{"formula": "TaNi5", "sg": "Cmmm", "case": "-1.5% biaxial strain in the (001) plane", "xc": "r2SCAN+rVV10", "volume [Å³ per atom]": 11}
{"formula": "tetragonal SnBeGe₂P₄", "sg": "#82", "xc": "MS0", "volume [Å³ per atom]": 21}
{"formula": "orthorhombic Y₂Ba₂AsP", "sg": "#74", "xc": "DFT (r2SCAN)", "volume [Å³ per atom]": 37}
{"formula": "cubic InRh₂Cd", "sg": "#225", "xc": "DFT (r2SCAN)", "volume [Å³ per atom]": 16}
{"formula": "monoclinic Re₃S₂SeTe₃", "sg": "#8", "case": "at 6 GPa", "xc": "rVV10", "volume [Å³ per atom]": 21}
{"formula": "hexagonal Al₃PdLa₃Si₂", "sg": "#189", "xc": "DFT (LDA)", "volume [Å³ per atom]": 21}
{"formula": "tetragonal AuPtSr₄", "sg": "#123", "xc": "DFT-PBEsol", "volume [Å³ per atom]": 34}
{"formula": "YSc3S4", "sg": "Pm-3m", "xc": "mBEEF", "volume [Å³ per atom]": 19}
{"formula": "CaCoAlSi2", "sg": "I-4m2", "xc": "MACE-MPA-0 (machine-learned potential)", "volume [Å³ per atom]": 16}
{"formula": "hexagonal Zn₂MgS₃", "sg": "#186", "xc": "DFT (LDA)", "volume [Å³ per atom]": 20}
{"formula": "orthorhombic CoCeSi₂", "sg": "#63", "xc": "PET-OMat-S (machine-learned potential)", "volume [Å³ per atom]": 17}
{"formula": "hexagonal PdLaP", "sg": "#194", "xc": "AM05", "volume [Å³ per atom]": 20}